{"formula": "ScMnInBi3", "sg": "P-3m1", "xc": "r2SCAN+rVV10", "density [g/cm³]": 8.20, "formation energy ΔEcp relative to the most competing phases [meV atom⁻¹]": 133, "cohesive energy per atom [eV/atom]": 3.18, "electronic density of states at the Fermi level N(EF) [per eV per atom]": 0.33}
{"formula": "Ga2Fe3Ge", "sg": "P6/mmm, hexagonal", "xc": "r²SCAN", "density [g/cm³]": 7.16, "formation energy ΔEcp relative to the most competing phases [meV atom⁻¹]": 2, "cohesive energy per atom [eV/atom]": 4.02, "electronic density of states at the Fermi level N(EF) [per eV per atom]": 0.41}
{"formula": "IrOsTa", "sg": "Cmcm, orthorhombic", "xc": "r²SCAN", "density [g/cm³]": 20.47, "formation energy ΔEcp relative to the most competing phases [meV atom⁻¹]": 182, "cohesive energy per atom [eV/atom]": 8.08, "electronic density of states at the Fermi level N(EF) [per eV per atom]": 0.76}
{"formula": "PtTiF7", "sg": "P1", "xc": "r2SCAN+rVV10", "density [g/cm³]": 5.20, "formation energy ΔEcp relative to the most competing phases [meV atom⁻¹]": 37, "cohesive energy per atom [eV/atom]": 4.52}
{"formula": "FeVSi", "sg": "Pnma, orthorhombic", "xc": "r²SCAN", "density [g/cm³]": 6.03, "formation energy ΔEcp relative to the most competing phases [meV atom⁻¹]": 18, "cohesive energy per atom [eV/atom]": 5.09, "electronic density of states at the Fermi level N(EF) [per eV per atom]": 0.52}
{"formula": "Ni3Sr4C5", "sg": "C2/m, monoclinic", "case": "spin-paired calculation", "xc": "r²SCAN", "density [g/cm³]": 4.31, "cohesive energy per atom [eV/atom]": 5.09}
{"formula": "FeTh", "sg": "I41/amd, tetragonal", "xc": "r²SCAN", "density [g/cm³]": 10.63, "cohesive energy per atom [eV/atom]": 5.17, "electronic density of states at the Fermi level N(EF) [per eV per atom]": 0.997}
{"formula": "TaCoZn3N4", "sg": "Pnma, orthorhombic", "xc": "r²SCAN", "density [g/cm³]": 6.87, "formation energy ΔEcp relative to the most competing phases [meV atom⁻¹]": 139, "cohesive energy per atom [eV/atom]": 4.36}
{"formula": "CdAuCuO", "sg": "P4/nmm, tetragonal", "xc": "r²SCAN", "density [g/cm³]": 11.57, "formation energy ΔEcp relative to the most competing phases [meV atom⁻¹]": 38, "cohesive energy per atom [eV/atom]": 3.42, "electronic density of states at the Fermi level N(EF) [per eV per atom]": 0.15}
{"formula": "RuCrTe3", "sg": "P-31c, trigonal", "xc": "r2SCAN+rVV10", "density [g/cm³]": 7.74, "formation energy ΔEcp relative to the most competing phases [meV atom⁻¹]": 130, "cohesive energy per atom [eV/atom]": 3.88, "electronic density of states at the Fermi level N(EF) [per eV per atom]": 0.39}
{"formula": "Cu3TiP2", "sg": "P4/mmm, tetragonal", "xc": "r2SCAN+rVV10", "density [g/cm³]": 6.48, "formation energy ΔEcp relative to the most competing phases [meV atom⁻¹]": 301, "cohesive energy per atom [eV/atom]": 4.27, "electronic density of states at the Fermi level N(EF) [per eV per atom]": 0.60}
{"formula": "LiAsN2", "sg": "I-42d", "xc": "r²SCAN", "density [g/cm³]": 4.21, "formation energy ΔEcp relative to the most competing phases [meV atom⁻¹]": 49, "cohesive energy per atom [eV/atom]": 3.75}